DFT results

crystal; system; method; remark; e²qQ/h of ⁴⁷Ti [MHz]; η
rutile titanium(IV) oxide; Ga-vacancy pair (Ga_Ti–Va_O), charge 0, spin 1/2, about C1 symmetry, nucleus: Ti with 6 O at 2.00 to 2.02 Å, with the most spin; DFT-HSE06; "not checked against measurements; the defect's images may have set the spin's place"; 35.8; 0.10